{"formula": "gaseous IrF2Cl2", "case": "name: dichlorodifluoroiridium", "xc": "binary-encounter-Bethe (BEB) theory on Hartree-Fock orbitals with an ωB97M-V threshold", "remark": "not checked against measurements; its ionization threshold is unsure; Hartree-Fock's electronic state may differ from DFT's", "total electron-impact ionization cross section at 100 eV [Å²]": 11.3, "total electron-impact ionization cross section at 200 eV [Å²]": 9.54, "total electron-impact ionization cross section at 500 eV [Å²]": 5.93, "total electron-impact ionization cross section at 1000 eV [Å²]": 3.69}
{"formula": "OH-terminated amorphous Al₂O₃ (7.2 OH nm⁻²)", "case": "reaction O-H* + Ru(EtCp)2 → O-Ru(EtCp)* + EtCpH (Ru(EtCp)2 = bis(ethylcyclopentadienyl)ruthenium) at a full inhibitor layer of ethanol (bound by EtOH + OH* → C2H5O* + H2O; 5.4 per nm²), less one molecule per cell,, 1.11 nm² cell, gas at 10 Pa", "xc": "transition-state theory on HSE06-D3(BJ)//r²SCAN+rVV10", "remark": "not checked against measurements; no saddle was found; one patch of a glass that a learned potential made; the products lie above the transition state; the slab has a lower form; with estimated vibrations", "log10 of the reaction probability per collision (250 °C)": -24.2}